With PBEsol, we obtain for the band of the O-H stretch of weakly hydrogen-bonded OH bonded to Si and Y (one mode per cell) at the reacting site after the step Y-O-H* + HfCl4 → Y-O-HfCl3* + HCl (earlier: YCp3 binds at O-H and loses Cp as CpH, then H2O replaces the grafted group's Cp with OH, releasing CpH (twice)) on OH-terminated α-cristobalite SiO₂(101) with 4.9 single Si-OH groups per nm² (1.6 nm² cell) (remark: not checked against measurements; another conformer than in r2SCAN+rVV10; one OH had gained or lost an atom beforehand, which the equation doesn't show; the product may have lower forms; rough, from few k-points) an infrared band strength per cell, summed over the two in-plane axes of 250 km/mol.